We ran PBEsol on r2SCAN+rVV10 geometries on an isolated slab with 6 metal-atom layers built from bulk P21/c Hf0.5Zr0.5O2 in the (001) orientation (Hf and Zr in alternate planes, 2×1 cell, bare, doped with 2 In for Hf and 1 O vacancy per 53 Å² cell, dopants in the outermost cation layer at the face with the lower vacuum level before doping) (remark: the same calculation in r2SCAN+rVV10 missed its lab check) and found that its segregation energy of In from the film's middle, negative if favorable is -0.871 eV per In.

We ran PBEsol on r2SCAN+rVV10 geometries on a free-standing (110)-cut membrane of rutile-structured SnO2 (P42/mnm) comprising 6 cationic layers (2×1 cell, bare, 2 In and 1 V_O per 43 Å² cell with In substituted for Sn, dopants in the outermost cation layer) (remark: the same calculation in r2SCAN+rVV10 missed its lab check) and found that its segregation energy of In from the film's middle, negative if favorable is -1.038 eV per In.